DFT results

According to HSE06, Co interstitial inside the layer of free-standing monolayer 2H-WS2 (remark: the same atoms are lower as another defect; such sites, shapes and spins missed their lab check) has a net spin moment (charge +2) of 1 μB, a distance from the Co atom to its nearest neighbour, W (charge +2) of 2.21 Å, a Bader charge of the Co atom (charge +2) of 0.25 e, a net spin moment (charge +1) of 2 μB, a distance from the Co atom to its nearest neighbour, S (charge +1) of 2.08 Å and a Bader charge of the Co atom (charge +1) of 0.50 e.

At the HSE06 level, hydrogen interstitial close to the amorphous HfO2/amorphous InGaZnO4 interface (1.9 Å deep in the amorphous InGaZnO4 measured from interface #1, number of O bonds 1 for charge +1 e and 1 for charge -1 e) (remark: one site in one model; the H stays a proton, with its electrons on the stack's own atoms) shows a net spin moment (charge state -1) of 0.00 μB, a length of the H atom's shortest bond, to O (charge state -1) of 1.014 Å and an intrinsic atomic orbital (IAO) charge of the H atom (charge state -1) of 0.36 e.

At the rev-vdW-DF2 on r²SCAN+rVV10 geometries level, one O2 molecule on free-standing pristine graphene (in its physisorption well) shows a net spin moment of 2 μB.

According to HSE06, Zr-substitutional Mo in freestanding ML 1T-ZrSe2 (remark: such sites, shapes and spins missed their lab check) has a net spin moment (charge +2) of 0.0 μB, a distance from the Mo atom to its nearest neighbour, Se (charge +2) of 2.33 Å, a Bader charge of the Mo atom (charge +2) of 1.39 e, a net spin moment (charge +1) of 1 μB, a distance from the Mo atom to its nearest neighbour, Se (charge +1) of 2.33 Å and a Bader charge of the Mo atom (charge +1) of 1.37 e.

According to HSE06, H_i near the amorphous SiO2/amorphous InGaZnO4 interface, model 2 (distance to interface 2 = 2.0 Å, in a-SiO2, CN(O) = 1 at q = +1, CN(Ga) = 1 and CN(In) = 1 at q = -1) (remark: one site in one model; its depth differs with its charge) has a net spin moment (charge state -1) of 0.00 μB, a length of the H atom's shortest bond, to In (charge state -1) of 1.805 Å and an intrinsic atomic orbital (IAO) charge of the H atom (charge state -1) of -0.22 e.

At the HSE06 level, interstitial H near the Si4O5N2/Si(001) interface (d = 0.4 Å into Si from interface 2, 1-fold Si coordination for q = +1, 1-fold for q = -1) (remark: one site in one model) shows a net spin moment (charge state 0) of 1 μB, a length of the H atom's shortest bond, to Si (charge state 0) of 1.49 Å, an intrinsic atomic orbital (IAO) charge of the H atom (charge state 0) of -0.16 e and a largest Hirshfeld spin of one atom, on Si (charge state 0) of 0.47 μB.

According to HSE06, Cl_Te in free-standing monolayer 2H-WTe2 (remark: such sites, shapes and spins missed their lab check) has a net spin moment (charge +1) of 0.0 μB, a distance from the Cl atom to its nearest neighbour, W (charge +1) of 2.46 Å, a Bader charge of the Cl atom (charge +1) of -0.64 e, a net spin moment (charge 0) of 1 μB, a distance from the Cl atom to its nearest neighbour, W (charge 0) of 2.43 Å and a Bader charge of the Cl atom (charge 0) of -0.64 e.

According to HSE06, a near-interface H interstitial at Al2O3 on GaN(0001) (N-face (000-1) GaN/Al2O3 interface 2, 5.1 Å on the GaN side, bonded to 1 N in charge state +1, to 3 Ga in charge state -1) (remark: one site in one model) has a net spin moment (charge state +1) of 0.00 μB, a length of the H atom's shortest bond, to N (charge state +1) of 1.005 Å and an intrinsic atomic orbital (IAO) charge of the H atom (charge state +1) of 0.24 e.

According to HSE06, an O vacancy with added H and F near the interface of amorphous Al2O3 on bixbyite In2O3(001) (0.0 Å away from interface 1, within the bixbyite In2O3) (remark: one site in one model) has a net spin moment (charge state +2) of 0.00 μB.

According to HSE06, hydrogen interstitial close to the amorphous ZrO2/amorphous SiO2 interface (d = 1.3 Å from interface 1 into a-SiO2, bonding: 1 O (q = +1), 1 Si (q = -1)) (remark: one site in one model; its depth differs with its charge) has a net spin moment (charge state -1) of 0.00 μB, a length of the H atom's shortest bond, to Si (charge state -1) of 1.435 Å and an intrinsic atomic orbital (IAO) charge of the H atom (charge state -1) of -0.16 e.

At the HSE06 level, O vacancy decorated with 2 H atoms near the amorphous HfO2/amorphous SiO2 interface (a-HfO2 side of interface 1, d = 0.3 Å) (remark: one site in one model) shows a net spin moment (charge state +2) of 0.00 μB.

According to HSE06, a Si dangling bond (backed by three O) near the interface of SiO2 on Si(001) under 1.5% biaxial compression (a-SiO2 side of interface 2, d = 3.3 Å) (remark: one site in one model) has a net spin moment (charge state 0) of 1 μB, a length of the Si atom's shortest bond, to O (charge state 0) of 1.628 Å, an intrinsic atomic orbital (IAO) charge of the Si atom (charge state 0) of 1.40 e and a largest Hirshfeld spin of one atom, on Si (charge state 0) of 0.63 μB.

At the HSE06 level, an O vacancy with 2 N in place of 2 O beside it near the interface of amorphous HfO2 on amorphous In2O3 (1.3 Å into the amorphous In2O3 from interface 1) (remark: one site in one model) shows a net spin moment (charge state +4) of 0.00 μB.

According to HSE06, a C vacancy near the interface of SiO2 on 4H-SiC(11-20) (0.8 Å into the 4H-SiC from interface 2, at a site bonded to 1 O + 3 Si) (remark: one site in one model; a charge may be bound only by the small cell) has a net spin moment (charge state -3) of 1 μB, a shortest distance across the vacancy, O-Si (charge state -3) of 1.74 Å and a largest Hirshfeld spin of one atom, on Si (charge state -3) of 0.17 μB.

At the HSE06 level, an O vacancy with added H near the interface of amorphous Al2O3 on amorphous InGa3Zn2O8 (0.8 Å into the amorphous InGa3Zn2O8 from interface 2) (remark: one site in one model; the passivant doesn't stay bonded at the defect) shows a net spin moment (charge state +3) of 0.00 μB, a length of the H atom's shortest bond, to O (charge state +3) of 0.979 Å and an intrinsic atomic orbital (IAO) charge of the H atom (charge state +3) of 0.39 e.

According to HSE06, Ga-substitutional Cu in freestanding ML GaS (remark: such sites, shapes and spins missed their lab check) has a net spin moment (charge +2) of 0.0 μB, a distance from the Cu atom to its nearest neighbour, S (charge +2) of 2.21 Å, a Bader charge of the Cu atom (charge +2) of 0.46 e, a net spin moment (charge +1) of 1 μB, a distance from the Cu atom to its nearest neighbour, S (charge +1) of 2.17 Å and a Bader charge of the Cu atom (charge +1) of 0.67 e.

At the HSE06-D3(BJ) on r²SCAN+rVV10 geometries level, one H atom on free-standing monolayer h-BN with a four-atom hole (one N and its three neighbours) whose 6 rim atoms are replaced by O (where the atom lands) shows a net spin moment of 1 μB and a calculated gap between the filled and empty levels at Γ (in a periodic sheet of 68 atoms) of 5.81 eV.

At the HSE06 level, Bi_S in free-standing monolayer 2H-MoS2 (remark: such sites, shapes and spins missed their lab check) shows a net spin moment (charge +1) of 2 μB, a distance from the Bi atom to its nearest neighbour, Mo (charge +1) of 2.92 Å, a Bader charge of the Bi atom (charge +1) of 0.55 e, a net spin moment (charge 0) of 1 μB, a distance from the Bi atom to its nearest neighbour, Mo (charge 0) of 2.84 Å and a Bader charge of the Bi atom (charge 0) of 0.40 e.

According to HSE06, an O vacancy with added 2 F near the interface of amorphous Al2O3 on β-Ga2O3(-201) (a-Al2O3 side of interface 1, d = 1.1 Å) (remark: one site in one model) has a net spin moment (charge state 0) of 0.00 μB.

According to HSE06, the Se vacancy in free-standing monolayer 2H-WSe2 under 2% biaxial tensile strain (remark: such sites, shapes and spins missed their lab check) has a net spin moment (charge 0) of 0.0 μB and a net spin moment (charge -1) of 1 μB.

According to HSE06, a near-interface O vacancy in HfO2/SiO2/strained Si0.75Ge0.25(001) (in-plane lattice constant of Si) (0.1 Å into the amorphous SiO2 from interface 1, the upper (001) face of Si0.75Ge0.25 against SiO2, at a site bonded to 2 Si) (remark: one site in one model) has a net spin moment (charge state -1) of 1 μB, a shortest distance across the vacancy, Si-Si (charge state -1) of 4.34 Å and a largest Hirshfeld spin of one atom, on Si (charge state -1) of 0.50 μB.

At the HSE06+D3(BJ) level, an O vacancy near the interface between amorphous HfO2 and monolayer MoS2, HfO2 on top (5.2 Å from interface 1 in a-HfO2, coordinated by 4 Hf) (remark: one site in one model) shows a net spin moment (charge state 0) of 0.00 μB and a shortest distance across the vacancy, Hf-Hf (charge state 0) of 3.21 Å.

At the HSE06 level, the H interstitial near the Al2O3/4H-SiC(0001) interface (2.0 Å into the amorphous Al2O3 from interface 1, the Si face, (0001), of 4H-SiC against Al2O3, bonded to 1 O at charge +1, bonded to 2 Al at charge -1) (remark: one site in one model) shows a net spin moment (charge state -1) of 0.00 μB, a length of the H atom's shortest bond, to Al (charge state -1) of 1.642 Å and an intrinsic atomic orbital (IAO) charge of the H atom (charge state -1) of -0.27 e.

According to HSE06, a Si dangling bond (backed by three Si) near the interface of HfSiO4 on Si(001) (0.6 Å into the Si from interface 2, the lower (001) face of Si against HfSiO4) (remark: one site in one model) has a net spin moment (charge state -1) of 0.00 μB, a length of the Si atom's shortest bond, to Si (charge state -1) of 2.367 Å and an intrinsic atomic orbital (IAO) charge of the Si atom (charge state -1) of -0.30 e.

At the HSE06 level, Hf on Te's site in free-standing monolayer 2H-MoTe2 (remark: such sites, shapes and spins missed their lab check) shows a net spin moment (charge +1) of 1 μB, a distance from the Hf atom to its nearest neighbour, Mo (charge +1) of 2.63 Å, a Bader charge of the Hf atom (charge +1) of 1.25 e, a net spin moment (charge 0) of 0.0 μB, a distance from the Hf atom to its nearest neighbour, Mo (charge 0) of 2.69 Å and a Bader charge of the Hf atom (charge 0) of 1.24 e.

At the HSE06 level, a Si vacancy near the Si3N4/Si(001) interface (2.5 Å on the Si side of interface 2, site bonded to 4 Si atoms) (remark: one site in one model) shows a net spin moment (charge state -1) of 1 μB, a shortest distance across the vacancy, Si-Si (charge state -1) of 2.50 Å and a largest Hirshfeld spin of one atom, on Si (charge state -1) of 0.39 μB.

At the HSE06 level, freestanding 1T-HfS2 monolayer with one Na adatom (remark: such sites, shapes and spins missed their lab check) shows a net spin moment (charge +1) of 0.0 μB, a distance from the Na atom to its nearest neighbour, S (charge +1) of 2.81 Å, a height of the Na atom above the sheet's outer atomic plane (charge +1) of 1.89 Å and a Bader charge of the Na atom (charge +1) of 0.91 e.

According to r²SCAN+rVV10, free-standing pristine monolayer h-BN (in a periodic sheet of 72 atoms) has a net spin moment of 0.00 μB, a radius of the widest straight channel through the sheet (to the nuclei) of 1.44 Å and an out-of-plane buckling of 0.01 Å.

According to HSE06, In-substitutional Sb in freestanding ML InSe (remark: such sites, shapes and spins missed their lab check) has a net spin moment (charge -2) of 0.0 μB, a distance from the Sb atom to its nearest neighbour, Se (charge -2) of 2.63 Å and a Bader charge of the Sb atom (charge -2) of -0.02 e.

According to HSE06, O vacancy decorated with 2 H atoms near the amorphous Al2O3/amorphous InGaZnO4 interface (a-Al2O3 side of interface 1, d = 0.6 Å) (remark: one site in one model) has a net spin moment (charge state +2) of 0.00 μB.

At the r²SCAN+rVV10 level, a defect-free freestanding 1H-MoSe2 monolayer with one Ne atom on it (translocation transition state) shows a net spin moment of 0.00 μB.

At the r2SCAN level, a single Li impurity atom in glassy SiOₓ with x = 1.75 (charge state +1, averaged over the lowest-energy site in each cell) (remark: the glass is a bond-switching model) shows a net spin moment of 0 μB.